First-principles data

When interstitial H close to the interface of a nitrided SiO$_2$ layer on 4H-SiC(11$\bar{2}$0) (d = 4.9 Å from interface 2 into a-SiO$_2$, bonding: 1 O (q = +1), 1 Si (q = -1)) is calculated with DFT-HSE06 (remark: one site in one model), the net spin polarization N↑ − N↓ in charge state 0 is 1 Bohr magnetons, the IAO atomic charge of H for the defect in charge state 0 is 0.01 e and the max. Hirshfeld spin per atom (H, q = 0) is 0.79 Bohr magnetons.